First-principles data

With r2SCAN meta-GGA, we obtain for monoclinic Hf3Pd4Ge2Si2 [#12] a unit-cell edge length a of 7.877 Å, a b of 13.23 Å and a cell length c of 3.980 Å.

With r2SCAN meta-GGA, we obtain for a (100)-oriented surface of tetragonal NpCu2Ge2 [#139] (4.0 Å film) a calculated band gap of 0.00 eV.

Calculations on a cadmium-on-sodium substitution (CdNa) in tetragonal RbNaS [#129] (1 in 8) with r2SCAN meta-GGA yield a unit-cell edge length a of 4.693 Å, a cell length c of 7.652 Å, a mean dopant–neighbour distance over the 4 closest atoms of 2.845 Å and a relative change in volume per atom of 1.390 %.

With HISS, we obtain for a (100)-oriented surface of orthorhombic In3Al2P2As3 [#44] (4.1 Å film) a calculated band gap of 2.59 eV.

Calculations on SrRh3Zn2 [P6/mmm] with BEEF-vdW yield a cell volume per atom of 18.3 Å³ per atom.

With HSE06+D3, we obtain for an isolated sheet of rhombohedral cadmium iodide (CdI2) [#166] (3 layers) a ⟨d_NN⟩ of 3.002 Å, a z_max − z_min of the atomic positions of 17.52 Å and an average layer-to-layer distance of 7.051 Å.

Calculations on triclinic Sc4Al2As5Se [#1] with DFT (PBEsol) yield an enthalpy of formation of -1.02 eV/atom.

With DFT-LDA, we obtain for Ca2Al3Se6 [C2/m] a cell volume per atom of 22.1 Å³ per atom.

Calculations on orthorhombic Ta2CuCo3Al3 [#38] with MACE-MPA-0 (machine-learned potential) yield a Hill shear modulus of 61.74 GPa, a VRH Young's modulus of 165.6 GPa, a maximum zone-centre phonon frequency ω_max of the modelled cell of 329.3 cm-1, a Poisson's ratio (Hill) of 0.341, a polycrystalline longitudinal elastic wave velocity v_l of 5.264 km s⁻¹ and an aggregate shear-wave velocity V_S of 2.584 km s⁻¹.

Calculations on an isolated sheet of monoclinic Mo3S2Se3Te [#8] (1 layer) with HSE06+D3(BJ) yield an electron effective mass m* of 0.47 mₑ.

With HSE06 hybrid DFT, we obtain for rhombohedral ZrTa2WC4 [#160] an electronic density of states near the Fermi level (within about 0.2 eV) of 0.261 states/eV per atom.

Calculations on the neutral phosphorus self-interstitial (P_i) in orthorhombic In7N2PAs4 [#44] (28-atom cell) with r2SCAN meta-GGA yield a total spin moment per cell of 0.966 μB and a highest spin magnetic moment among all atomic sites of 0.143 μB.